First-principles data

At the DD-RSH-CAM level, interstitial Mo in MgZn3Se4 (P-43m) (an ordered alloy) (remark: a lower state may be missing; this method missed its lab check on levels) shows a zero phonon line (hole capture at charge +1) of 1.96 eV, a relaxation energy (hole capture at charge +1) of 0.33 eV, a mean phonon energy (hole capture at charge +1) of 26 meV, a lower bound on the Huang Rhys factor (hole capture at charge +1) of 13.0, a classical barrier to nonradiative capture (hole capture at charge +1) of 2.02 eV and an emission peak if radiative (hole capture at charge +1) of 1.63 eV.

According to DFT-HSE06, a Si vacancy near the interface of SiO2 on Si(001) under 1.5% biaxial tension (2.1 Å into the Si from interface 1, at a site bonded to 4 Si) (remark: one site in one model; the defect moves or rebonds away from this site; its rebonding leaves an atom further out short of a bond; this method missed its lab check) has an isotropic Si-29 hyperfine coupling of the atom with the most spin (charge state -1) of -452.7 MHz.

At the DFT-PBEsol level, a 3-atom Pd cluster on α-cristobalite SiO2(101) with 2.4 OSiMe3 and 2.4 OH per nm² (lowest form found, unreacted with the surface) (remark: the same calculation in r2SCAN+rVV10 missed its lab check; may include a change of the surface itself; an atom lies within the surface; rests on an intact structure that is metastable against reacting with the surface; the flat form isn't level) shows a binding energy per atom against isolated adatoms (positive if bound) of 0.18 eV, an energy to detach one atom as an isolated adatom of 0.31 eV, an energy per atom relative to the bulk metal of 2.24 eV and a binding energy per atom against free atoms (positive if bound) of 2.21 eV.

At the harmonic transition-state theory on r²SCAN+rVV10//rev-vdW-DF2 level, SiH4(ads) → SiH3(ads) + H(ads) on WSi2(112) (tetragonal, Si termination, O precoverage 14.5 nm⁻²) (in-plane cell area 1.24 nm²) (remark: the same calculation in rev-vdW-DF2 missed its lab check on clean surfaces' barriers; the surface itself rearranges; the layer rearranges into a lower form than its reference; the layer has a lower arrangement that the search missed; the barrier may be too high, as the path starts above the reactants' lowest state; the layer rearranges into a higher form than its reference, and a lower one may exist; may include a further rebuilding of the surface) shows a log10 of the backward rate constant in s⁻¹ (300 °C, per site at unit coverages) of -9.8.

According to r²SCAN on r²SCAN+rVV10 geometries, a C atom (in C14H18Ru; bonded to 2 H and 2 C; one of 2 alike) of reacted Ru(EtCp)2 (rearranged) on bare Ru(0001) surface (θ = 0.99 nm⁻²) (remark: other products may be lower; the hole is probably overscreened in this small cell; a charge-transfer final state, so the main line may lie higher) has a Bader charge of C (with the core hole, counting its charge) of -1.09 e and an adsorbate's gain of Bader electrons with the core hole (which overstates the charge transfer) of 0.78.

According to DFT-PBEsol, a single Au adatom at an A step (with a square microfacet) of Pt(111) has an energy at the step's foot relative to the terrace of -0.856 eV.

At the rev-vdW-DF2 level, N in place of one Sc atom 4.8 Å below the Sc-terminated ScSi(010) surface (axes c < a < b, N relaxes off the site) (remark: this method missed its lab check on pure metals; run without spin, though it may be magnetic; metastable, as the impurity lies lower away from the site) shows a substitution energy (N taken from gaseous NH3 minus 3/2 H2, Sc returned to solid Sc) of 3.58 eV.

At the HSE06 on r²SCAN geometries level, an O atom (bonded to 2 Ga and 2 Zn; 3.91 Å from the defect) at interstitial H (charge -1; as a hydroxyl; nearest metals Zn at 2.3 Å, Zn at 2.5 Å, Zn at 2.6 Å, Zn at 2.6 Å and Ga at 2.8 Å) in amorphous Ga-Zn-O with Ga:Zn = 1:1 (remark: such values missed their lab check; a learned potential made the glass; metals trap two of the electrons) shows a quadrupole coupling C_Q of ¹⁷O of 3.80 MHz.

According to r²SCAN ΔSCF on HSE06 geometries, a Hf atom (bonded to 6 O at 2.05 to 2.25 Å; 2.2 Å from the defect's centre; 4.1 Å into the monoclinic HfO2 from the interface) at an O vacancy (charge +1; spin moment 1 μB; 5.9 Å into the monoclinic HfO2 from the interface) in a stack of m-phase HfO2(001) on an amorphous SiO2 layer (remark: atoms' shifts narrowly missed their lab check; one small model of the interface; the mean of any spin-split line; includes a move of the unpaired electrons, which photoemission may not show; the frozen core made Hf's shifts 21% too large in test molecules) has a core-level Hf 4f binding-energy shift (relative to the mean line inside the monoclinic HfO2 without the defect) of -0.18 eV.

At the HSE06 ΔSCF on r²SCAN+rVV10 geometries level, a C atom (in a molecule with no bond to the surface; bonded to 2 H, O and C; one of 4 alike) of intact adsorbed Si(OEt)4 on hydroxylated α-Al2O3(0001) surface with 15.3 bridging OH groups per nm² (θ = 0.73 nm⁻²) (remark: not checked against measurements) shows a core-level C 1s binding-energy shift (relative to C bonded to 2 H, O and C in gaseous Si(OEt)4) of -0.84 eV.

According to RPBE//r²SCAN+rVV10, the reaction S(g) → S(surface) on clean ZrN(100) surface after uptake of 9.5 S atoms/nm² (surface area of 0.84 nm² per cell) (remark: not checked against measurements; a rebuilt layer, which a real surface needn't reach; the slab may be too thin) has a mean reaction energy (from zero up to this coverage) of -4.06 eV.

At the r²SCAN+rVV10 level, the etch step (*N)2SiF2 + PF3(g) → (*N)SiF3 + *N(PF2) (PF3 breaking the Si-N back bond; once the site has reacted with 1 HF; the site also has a dative bond to *NH2) on β-Si3N4(0001) with NH2 and NH coverages of 6.0 and 6.0 nm⁻² (simulation cell of 1.50 nm²) shows a zero-point correction to the adsorption energy before reaction of 0.01 eV.

At the HSE06 on r²SCAN geometries level, an O atom (bonded to 3 Ga; 3.30 Å from the defect) at interstitial H (charge -1; as H on metal; nearest metals Ga at 1.5 Å, Ga at 2.8 Å, Ga at 3.0 Å, Ga at 3.3 Å and In at 3.4 Å) in amorphous In-Ga oxide (In:Ga = 1:2) (remark: such values missed their lab check; a learned potential made the glass; usually not the lowest form at this charge) shows a quadrupole coupling C_Q of ¹⁷O of 6.31 MHz.

According to transition-state theory on HSE06-D3(BJ)//r²SCAN+rVV10, the etch step (*Ge)(*GeH)2Ge• + CH3Cl(g) → (*Ge)(*GeH)2GeCl + CH3(g) (the dangling bond taking Cl from CH3Cl) on Ge(110), with one H on each top Ge atom (1.36 nm² cell) (remark: this method missed its lab check on barriers; semilocal DFT tends to lower or remove radicals' barriers) has a log10 of the rate of crossing the barrier in s⁻¹ (from the gas at 1 Torr, per free site, 25 °C) of -1.4, a log10 of the rate of crossing the barrier in s⁻¹ (from the gas at 1 Torr, per free site, 250 °C) of 0.8, a log10 of the rate of crossing the barrier in s⁻¹ (from the gas at 1 Torr, per free site, 600 °C) of 2.2, a log10 of the rate constant of crossing the barrier in s⁻¹ (from the adsorbed state, 25 °C) of 4.1, a log10 of the rate constant of crossing the barrier in s⁻¹ (from the adsorbed state, 250 °C) of 7.7 and a log10 of the rate constant of crossing the barrier in s⁻¹ (from the adsorbed state, 600 °C) of 9.7.

At the RPBE//rev-vdW-DF2 level, MoO2Cl2* → MoOCl2* + O* on Mo(321) already carrying 7.2 × 10¹⁴ CO/cm² (in-plane cell area 1.11 nm²) (remark: the layer rearranges into a higher form than its reference, and a lower one may exist; it may split as it lands) shows an activation barrier from the adsorbed reactant of 0.41 eV.

According to HSE06 on r²SCAN+rVV10 geometries, layered hexagonal AlN alloyed with In and La (4.17% and 4.17% of the cation sublattice, respectively), flat layers imposed (cell and ions relaxed to zero stress, single Al44In2La2N48 SQS cell) (remark: not checked against measurements) has a highest filled level relative to the wurtzite phase's (aligned at the anions) of 0.77 eV and a lowest empty level relative to the wurtzite phase's (aligned at the anions) of 0.13 eV.

According to LAK on r²SCAN geometries, an In atom (bonded to 5 O; 2.78 Å from the defect) at interstitial H (charge -1; as H on metal; nearest metals Ga at 1.7 Å, In at 2.2 Å, In at 2.8 Å, Ga at 2.9 Å and Ga at 3.1 Å) in amorphous In-Ga-O with In:Ga = 2:1 (remark: such values missed their lab check, which had only other elements; a learned potential made the glass; the structure isn't a minimum in HSE06; usually not the lowest form at this charge; the sign means little, as η is near 1) has a quadrupole coupling C_Q of ¹¹⁵In of 230 MHz.

At the DFT-HSE06 level, Ba_Hf in baddeleyite-type hafnium dioxide (charge -1, spin 1/2, about C1 symmetry, nucleus: Hf with 7 O at 2.02 to 2.32 Å, 2.12 Å from the atom with the most spin) (remark: this charge is never the stable one; the isotropic part lacks core polarization) shows an isotropic ¹⁷⁷Hf hyperfine coupling a of -5.50 MHz and an axial ¹⁷⁷Hf hyperfine coupling b (A∥ = a + 2b) of 1.56 MHz.

At the one-shot HSE06 on r²SCAN+rVV10 orbitals and geometries level, an isolated slab of 6 cation layers cleaved from bulk Fm-3m fluorite CeO2 parallel to (111) (1×2 cell, bare, 1 Hf_Ce per 102 Å² cell, dopants in the middle layers) (remark: not checked against measurements; the k-mesh can miss a band edge) shows an ionisation energy (mean of both faces) of 7.14 eV.

According to DD-PBE0 on HSE06 geometries, the Si_Zn-Cu_Zn complex in wurtzite zinc(II) oxide (charge +2, spin 1/2, about C1 symmetry, nucleus: O with 1 Cu at 1.89 Å and 3 Zn at 1.96 to 2.01 Å, 1.89 Å from the atom with the most spin) has an isotropic ¹⁷O hyperfine coupling a of -38.3 MHz, an axial ¹⁷O hyperfine coupling b (A∥ = a + 2b) of -17.8 MHz, a quadrupole coupling eQVzz/h of ¹⁷O of -2.18 MHz and a net spin on the atom (in its Voronoi cell) of 0.100 electrons.

According to r²SCAN on HSE06 geometries, the La_Zr-Cl_O complex in m-zirconium oxide (charge -1, spin 1/2, on the O site with 3 Zr at a mean 2.09 Å, about C1 symmetry, nucleus: O with 4 Zr at 2.11 to 2.38 Å, 2.13 Å from the atom with the most spin) has a net spin on the atom (in its Voronoi cell) of 0.063 electrons.

At the r²SCAN+rVV10 level, the band of the bend of SiH bonded to Ge and two Si (2 modes per cell) beside the reacting site before the step SiHCl3(g) → SiHCl2* + Cl* (at two bonded surface atoms (bare Ge and bare Ge)) on Si(110) slab with H atoms on the remaining surface sites (in-plane cell area of 1.3 nm²) (remark: not checked against measurements) shows an infrared intensity (per cell, field normal to the surface) of 1.0 km/mol.

According to HSE06 on r²SCAN geometries, an O atom (bonded to 2 In and 2 Zn; 3.93 Å from the defect) at an O vacancy (charge +2; the missing O was bonded to 2 In and 1 Zn; nearest metals Zn at 2.3 Å, In at 2.3 Å, In at 2.8 Å, In at 3.1 Å and In at 3.2 Å) in amorphous mixed oxide of indium, gallium and zinc in the atomic proportions 2:1:3 (remark: such values missed their lab check; a learned potential made the glass) has a quadrupole coupling C_Q of ¹⁷O of 3.43 MHz.

According to DFT-r2SCAN, an In atom (bonded to 5 O; 3.28 Å from the defect) at an O vacancy (charge 0; the missing O was bonded to 3 In and 1 Ga; nearest metals Ga at 1.6 Å, In at 2.1 Å, In at 2.3 Å, In at 2.6 Å and In at 3.2 Å) in amorphous In-Ga-O with In:Ga = 1:1 (remark: such values missed their lab check, which had only other elements; a learned potential made the glass) has a quadrupole coupling C_Q of ¹¹⁵In of 294 MHz and a field-gradient asymmetry η of 0.62.